Calculations on Ti3Fe8Al (P3m1) with HSE06 hybrid DFT (remark: doubtful) yield a density of states within about 0.4 eV of the Fermi energy of 0.356 states/eV per atom, a spin polarization near the Fermi level of -8.25 % and a largest local spin magnetic moment μ_spin of 2.739 μB. With HSE06 hybrid DFT, we obtain for the (111) L12 VRh₃ surface (8.7 Å film) a workfunction of 5.03 eV. With HSEsol, we obtain for the neutral point defect N_P in Ga₂Al₂N₃P (R3m) (32-atom cell) a density of states within about 0.4 eV of the Fermi energy of 0.027 states/eV per atom. Calculations on the point defect Cd_Pd in Y₃Ir₂Pd (C2/m) (1 in 4) with r2SCAN meta-GGA yield a density of states within about 0.4 eV of the Fermi energy of 0.461 states/eV per atom. With HSE06 hybrid DFT, we obtain for vanadium replacing aluminum in Co₂AlSi₂ (P-3m1) (1 in 6) an energy of substitution of 0.51 eV. Calculations on the point defect Bi_Ti (site 2 of 2) in Ni3Ti-type TiPt₃ (1 in 12) with TM yield a density of states within about 0.4 eV of the Fermi energy of 0.553 states/eV per atom. With r2SCAN meta-GGA, we obtain for the (10-10) TiCoAl surface (P6₃/mmc) (10.8 Å film) a mean nearest-neighbour (NN) spacing of 2.379 Å, a vertical distance between the film's topmost and bottommost nuclei of 9.444 Å and a minimum interatomic distance of 2.105 Å. Calculations on the (100) IrB surface (Cmcm) (8.1 Å film) with DFT-LDA yield a density of states within about 0.2 eV of the Fermi energy of 0.323 states/eV per atom. With HSE06 hybrid DFT, we obtain for ordered Hf₀.₅Ti₀.₅RhSi (Pmn2₁) a theoretical VBM–CBM gap of 0.00 eV. Calculations on the point defect Ge_As (site 4 of 6) in InAl₄BAs₆ (P3m1) (1 in 24) with PBE0-1/3 (remark: doubtful) yield a total magnetization of the cell of 0.000 μB and a largest local spin magnetic moment μ_spin of 0.000 μB. With PET-OMat-S (machine-learned potential), we obtain for the (010) Ba₂CaWO₆ surface (C2/m) (11.8 Å film) a surface energy γ of 0.94 J m⁻². Calculations on a nanosheet of SnSi₄C₃Ge₂ (Imm2) (2 layers) with rev-vdW-DF2 yield a theoretical VBM–CBM gap of 0.00 eV. Calculations on the neutral point defect Oᵢ in ordered Ge₀.₅Si₆.₅C (Cm) (32-atom cell, from the pure elements) with HSE06 hybrid DFT (remark: doubtful: it includes the strain energy of another functional's geometry) yield a defect formation energy of -3.08 eV. With HSEsol, we obtain for the (001) YScIr surface (Pnma) (8.6 Å film) a theoretical VBM–CBM gap of 0.00 eV. Calculations on IrPtCo6Ni2 (Pm) with HSE06 hybrid DFT yield a mean atomic volume of 12.7 Å^3/atom. With DFT (PBEsol), we obtain for the point defect Au_Cu in stannite-type Cu₂CdSnS₄ (1 in 8) (remark: doubtful) a theoretical maximum bandgap in the neighbourhood of the Fermi energy of 0.255 eV. In the lab, undoped Cu2CdSnS4 (I-42m) shows a band gap of 1.41 eV.